First-principles data

r²SCAN run on YAlSi (Cmcm) finished: electron-phonon coupling parameter λ_ep = 0.27, relative contribution of the three lowest phonon branches to λ = 21 %, T_c = 0.00 K, anisotropic superconducting transition temperature = 0.00 K, Sommerfeld constant γ including the electron-phonon factor (1 + λ) = 2.5 mJ/(K² mol of formula units), sum of the spin-up and spin-down DOS at the Fermi energy = 0.28 per eV per atom
r²SCAN run on As2 Mo1 (C2/m, No. 12) finished: electron-phonon coupling parameter λ_ep = 0.44, relative contribution of the three lowest phonon branches to λ = 39 %, T_c = 0.67 K, anisotropic superconducting transition temperature = 0.89 K, T_c^McMillan = 0.76 K, Allen–Dynes T_c = 0.77 K; vs experiment: superconducting temperature = 0.41 K
PBEsol run on eta carbide (Fe2C) finished: EPC constant λ for minority-spin electrons = 0.76, minority-spin transport electron-phonon coupling constant = 0.83
r²SCAN run on β-MoB (Cmcm) finished: electron-phonon coupling parameter λ_ep = 0.57, relative contribution of the three lowest phonon branches to λ = 42 %, T_c = 4.3 K, anisotropic superconducting transition temperature = 4.7 K, T_c^McMillan = 4.8 K, Allen–Dynes T_c = 4.9 K
r²SCAN run on NdZn5 (P6/mmm) finished: electron-phonon coupling parameter λ_ep = 0.51, relative contribution of the three lowest phonon branches to λ = 44 %, critical temperature for superconductivity with the 4f electrons treated as nonmagnetic = 0.87 K, anisotropic-gap critical temperature with the 4f electrons treated as non-magnetic = 1.0 K, McMillan superconducting critical temperature in the absence of 4f moments = 1.0 K, superconducting T_c^AD with 4f magnetism ignored = 1.0 K
r²SCAN run on monoclinic CoGe (C2/m, No. 12) finished: electron-phonon coupling parameter λ_ep = 0.28, relative contribution of the three lowest phonon branches to λ = 27 %, T_c = 0.00 K, anisotropic superconducting transition temperature = 0.00 K, Sommerfeld constant γ including the electron-phonon factor (1 + λ) = 2.8 mJ/(K² mol of formula units), sum of the spin-up and spin-down DOS at the Fermi energy = 0.47 per eV per atom
r²SCAN run on CrB-type HfAl finished: electron-phonon coupling parameter λ_ep = 0.43, relative contribution of the three lowest phonon branches to λ = 58 %, T_c = 0.43 K, anisotropic superconducting transition temperature = 0.45 K, T_c^McMillan = 0.49 K, Allen–Dynes T_c = 0.50 K
PBEsol run on C1 Cl1 Gd2 (R-3m, No. 166) finished: EPC constant λ for minority-spin electrons = 0.27, minority-spin transport electron-phonon coupling constant = 0.29
r²SCAN run on As4 Mg1 Rh6 (P-6m2, No. 187) finished: electron-phonon coupling parameter λ_ep = 0.46, relative contribution of the three lowest phonon branches to λ = 21 %, T_c = 0.70 K, anisotropic superconducting transition temperature = 0.70 K, T_c^McMillan = 0.80 K, Allen–Dynes T_c = 0.82 K
PBEsol + spin-orbit coupling run on As2 La3 Te1 (P-3m1, No. 164) finished: electron-phonon coupling parameter λ_ep = 0.16, relative contribution of the three lowest phonon branches to λ = 11 %, T_c = 0.00 K, anisotropic superconducting transition temperature = 0.00 K, Sommerfeld constant γ including the electron-phonon factor (1 + λ) = 4.6 mJ/(K² mol of formula units), sum of the spin-up and spin-down DOS at the Fermi energy = 0.28 per eV per atom
r²SCAN run on Al2 Ba1 Cu1 (Cmcm, No. 63) finished: electron-phonon coupling parameter λ_ep = 0.43, relative contribution of the three lowest phonon branches to λ = 22 %, T_c = 0.44 K, anisotropic superconducting transition temperature = 0.50 K, T_c^McMillan = 0.53 K, Allen–Dynes T_c = 0.54 K
r²SCAN run on Tb2PtAl6Si4 (R-3m) finished: electron-phonon coupling parameter λ_ep = 0.23, relative contribution of the three lowest phonon branches to λ = 11 %, critical temperature for superconductivity with the 4f electrons treated as nonmagnetic = 0.00 K, anisotropic-gap critical temperature with the 4f electrons treated as non-magnetic = 0.00 K, Sommerfeld constant γ including the electron-phonon factor (1 + λ) = 8.1 mJ/(K² mol of formula units), sum of the spin-up and spin-down DOS at the Fermi energy = 0.21 per eV per atom
r²SCAN run on P2 Sb2 Ti3 Zr1 (P3m1, No. 156) finished: electron-phonon coupling parameter λ_ep = 0.15, relative contribution of the three lowest phonon branches to λ = 12 %, T_c = 0.00 K, anisotropic superconducting transition temperature = 0.00 K, Sommerfeld constant γ including the electron-phonon factor (1 + λ) = 7.2 mJ/(K² mol of formula units), sum of the spin-up and spin-down DOS at the Fermi energy = 0.33 per eV per atom
PBEsol run on Co5 Ni4 (I4/mmm, No. 139) finished: EPC constant λ for minority-spin electrons = 0.58, minority-spin transport electron-phonon coupling constant = 0.63
r²SCAN run on Ni3 Sn4 (C2/m, No. 12) finished: electron-phonon coupling parameter λ_ep = 0.26, relative contribution of the three lowest phonon branches to λ = 21 %, T_c = 0.00 K, anisotropic superconducting transition temperature = 0.00 K, Sommerfeld constant γ including the electron-phonon factor (1 + λ) = 7.9 mJ/(K² mol of formula units), sum of the spin-up and spin-down DOS at the Fermi energy = 0.38 per eV per atom
PBEsol + spin-orbit coupling run on Au1 In1 Zr6 (Pm-3, No. 200) finished: electron-phonon coupling parameter λ_ep = 0.40, relative contribution of the three lowest phonon branches to λ = 13 %, T_c = 0.31 K, anisotropic superconducting transition temperature = 0.32 K, T_c^McMillan = 0.35 K, Allen–Dynes T_c = 0.36 K
PBEsol run on Cu6Sn5 (C2/c) finished: electron-phonon coupling parameter λ_ep = 0.32, relative contribution of the three lowest phonon branches to λ = 11 %, T_c = 0.00 K, anisotropic superconducting transition temperature = 0.00 K, Sommerfeld constant γ including the electron-phonon factor (1 + λ) = 11 mJ/(K² mol of formula units), sum of the spin-up and spin-down DOS at the Fermi energy = 0.33 per eV per atom
r²SCAN run on In1 Nb1 S2 (P-6m2, No. 187) finished: electron-phonon coupling parameter λ_ep = 0.70, relative contribution of the three lowest phonon branches to λ = 57 %, T_c = 2.4 K, anisotropic superconducting transition temperature = 3.0 K, T_c^McMillan = 3.1 K, Allen–Dynes T_c = 3.2 K
r²SCAN run on Ba3 Nb2 O7 (I4/mmm, No. 139) finished: electron-phonon coupling parameter λ_ep = 0.20, relative contribution of the three lowest phonon branches to λ = 7 %, T_c = 0.00 K, anisotropic superconducting transition temperature = 0.00 K, Sommerfeld constant γ including the electron-phonon factor (1 + λ) = 7.6 mJ/(K² mol of formula units), sum of the spin-up and spin-down DOS at the Fermi energy = 0.22 per eV per atom
r²SCAN run on Ba1 Pd1 Si3 (I4mm, No. 107) finished: electron-phonon coupling parameter λ_ep = 0.59, relative contribution of the three lowest phonon branches to λ = 25 %, T_c = 3.1 K, anisotropic superconducting transition temperature = 3.3 K, T_c^McMillan = 3.5 K, Allen–Dynes T_c = 3.6 K
r²SCAN run on Ge2 Pd5 Sr1 (Immm, No. 71) finished: electron-phonon coupling parameter λ_ep = 0.39, relative contribution of the three lowest phonon branches to λ = 39 %, T_c = 0.15 K, anisotropic superconducting transition temperature = 0.24 K, T_c^McMillan = 0.17 K, Allen–Dynes T_c = 0.18 K
PBEsol + spin-orbit coupling run on Cr3Si-type Mo3Sn finished: electron-phonon coupling parameter λ_ep = 0.44, relative contribution of the three lowest phonon branches to λ = 14 %, T_c = 0.79 K, anisotropic superconducting transition temperature = 0.85 K, T_c^McMillan = 0.88 K, Allen–Dynes T_c = 0.89 K
PBEsol + spin-orbit coupling run on As1 Nb3 Te3 (P63/m, No. 176) finished: electron-phonon coupling parameter λ_ep = 0.22, relative contribution of the three lowest phonon branches to λ = 11 %, T_c = 0.00 K, anisotropic superconducting transition temperature = 0.00 K, Sommerfeld constant γ including the electron-phonon factor (1 + λ) = 6.0 mJ/(K² mol of formula units), sum of the spin-up and spin-down DOS at the Fermi energy = 0.30 per eV per atom
r²SCAN run on LaNi2As2 (P4/nmm) finished: electron-phonon coupling parameter λ_ep = 1.05, relative contribution of the three lowest phonon branches to λ = 79 %, T_c = 4.1 K, anisotropic superconducting transition temperature = 6.0 K, T_c^McMillan = 4.4 K, Allen–Dynes T_c = 4.7 K